Simulation summary

| Formula | Space group | Case | Functional | Result |
|---|---|---|---|---|
| γ-N | - | under an applied pressure of 4 GPa | HSE06+D3 | volume per atom 14.8 Å^3/atom |
| Fe3Co4Ga | P4/mmm | - | r²SCAN+SOC | average DOS within approximately ±0.2 eV of the Fermi level 0.192 states/eV per atom; maximum site-projected spin moment 3.008 Bohr magnetons; magnitude of the largest atomic orbital magnetic moment 0.050 Bohr magnetons |
| Au3Ge | Pm-3m | - | r2SCAN | polycrystalline longitudinal sound velocity 2.870 km s⁻¹; transverse elastic wave velocity in the polycrystal 0.422 km s⁻¹; Debye temperature derived from elastic moduli 54.97 K |
| NbSn4S6Se4 | P3m1 | - | optB88-vdW | E_form -0.49 eV per atom |
| Mn3Fe3Pt2Ni2 | P4mm | under an applied pressure of 3 GPa | HSE03 | net spin moment 2.28 μB per atom |
| HfZr2Pt4Ge4 | Immm | at the lattice parameters of HfZr2Ni4Ge4 | HSE06 | average DOS within approximately ±0.4 eV of the Fermi level 0.181 states/eV per atom |
| NpRh2Ge2 | I4/mmm | uniaxial strain ∥ [001]: +1.5% | r2SCAN | volume per atom 18.0 Å^3/atom |
| Hf3Fe2Ni | I4/mmm | I4/mmm-ordered, unlike-pair fraction 67% | PET-OMat-S (machine-learned potential) | G_VRH 58.28 GPa; modulus of elasticity (Hill average) 155.5 GPa; max. Γ phonon freq. (computed cell) 207.9 cm⁻¹; relative energy vs. P4/mmm ordering 7.247 meV/atom; Poisson's ratio (Hill) 0.334; polycrystalline longitudinal sound velocity 4.325 km s⁻¹ |